Computed values

hydroxylated α-Al₂O₃(0001), with 15.3 bridging OH per nm², reaction O-H* + SiMe(OMe)3 → O-SiMe(OMe)2* + MeOH (first ligand exchange), 1.37 nm² surface cell
functional: r2SCAN+rVV10
Si–O interatomic distance for the new bond in the product structure: 1.61 angstrom